- Sc2RuNi in Fm-3m, (110)-oriented surface, 4.4 Å thick: PET-OMat-S (machine-learned potential) surface formation energy 1.47 J/m²
- Pb2Sn2Se2STe in Amm2: r²SCAN+rVV10 conduction-band effective mass 0.25 m0
- LaCu2Sb2Se2O4 in Fmmm: DFT (r2SCAN) (remark: doubtful: the average over energy may be far from the value at the Fermi level itself, and can even change the other way) density of states N(E) averaged over approximately EF ± 0.4 eV 0.251 states/eV per atom
- Ni5Al, (010)-oriented film, roughly 11 Å in thickness, a {110} face of the cubic parent, outermost nickel substituted with cobalt: hybrid DFT (HSE06) calculated energy gap 0.00 eV
- ordered Ca4As2.5P0.5 in I-4, neutral native As interstitial (As_i), supercell of 28 atoms: MS-PBEl density of states N(E) averaged over approximately EF ± 0.4 eV 0.224 states/eV per atom
- CdTaCu4 in F-43m: DFT (r2SCAN) a 6.902 Å, density 11.06 g cm⁻³, ⟨dNN⟩ 2.575 Å, Cd–neighbour distance averaged over the 16 closest atoms 2.894 Å
- TiCuSn4 in P4/mcc, (101)-oriented surface, 8.4 Å thick: DFT-PBEsol ⟨dNN⟩ 2.674 Å, film thickness t from the outermost nuclear positions 6.814 Å, minimum distance between any two atoms 2.498 Å
- RbK2H2F in I4/mmm, (100)-oriented surface, 7.9 Å thick: DFT-PBEsol surface formation energy 0.32 J/m²